Task: estimate the r2SCAN+D3(BJ) result for Si4GeSn3 in #156 (-0.8% biaxial strain in the (0001) plane).
Answer: average volume per atom 25.2 Å³ per atom

Q: What does optB88-vdW give for Ti2Cu3 intermetallic in #139 (+0.5% biaxial strain in the (001) plane)?
A: The total magnetic moment per atom is 0.17 μB/atom.